{"formula": "Hf4ZrS5Se5", "sg": "P3m1", "xc": "r2SCAN+D3(BJ)", "formation energy [eV per atom]": -1.72}
{"formula": "HfPt2Au", "sg": "I4/mmm", "case": "+1% biaxial strain in the (001) plane", "xc": "r²SCAN", "lowest optical phonon at the zone centre (negative if imaginary) [cm⁻¹]": 108.6}